Computed values

Formula, Symmetry, Case, Theory, Work function [eV]
RuRh4Al5 (1 1 0), P4/mmm, 4.2 Å film, HSE06, 4.77
ordered Ta0.5Nb0.5W3 (0 1 0), Imm2, 11.2 Å film, r2SCAN, 4.76
La2Pd6Sn (10-11), P-3m1, 11.6 Å film, PBEsol, 2.89
W2Fe3Si, P63/mmc, "(10-10) surface, 12.2 Å film", PBEsol, 4.83
BaAgZn2 (11-20), R-3m, 9.0 Å film, r2SCAN+SOC, 2.84
Ni3Sn, P63/mmc, "(10-10) surface, 4.5 Å film", vdW-DF3-opt2, 4.78
BaY3Ru (10-10), P6_3/mmc, 13.4 Å film, r2SCAN, 2.69
Rh3In4, R-3m, "(10-11) surface, 11.5 Å film", HSE12s, 4.12